DFT results

Task: estimate the transition-state theory on r2SCAN+rVV10 result for the etch step (*O)SiF3 + Cl(g) → *O• + SiClF3(g) (Cl• breaking the last Si-O back bond, from the Si side; once the site has reacted with 1 HF) on α-quartz SiO2(0001) with 9.7 F per nm² (1.44 nm² cell) (remark: this method missed its lab check on barriers; semilocal DFT tends to lower or remove radicals' barriers; the products lie above the transition state; without the halogen atom's spin-orbit coupling).
Answer: log10 of the rate of crossing the barrier in s⁻¹ (from the gas at 1 Torr, per free site, 25 °C) -14.6, log10 of the rate of crossing the barrier in s⁻¹ (from the gas at 1 Torr, per free site, 250 °C) -6.6 and log10 of the rate of crossing the barrier in s⁻¹ (from the gas at 1 Torr, per free site, 600 °C) -2.2